With r²SCAN, we obtain for a (100)-oriented surface of MoTi3Si2C6 in C2, monoclinic (4.8 Å slab) a ⟨d_NN⟩ of 1.864 Å, a separation of the film's two opposite outermost atomic planes of 3.314 Å and a closest atom–atom distance of 1.795 Å.

Calculations on a (11-20)-oriented surface of millerite (nickel monosulfide) (18.8 Å slab) with PBEsol yield a ⟨d_NN⟩ of 2.199 Å, a separation of the film's two opposite outermost atomic planes of 17.46 Å and a closest atom–atom distance of 2.164 Å.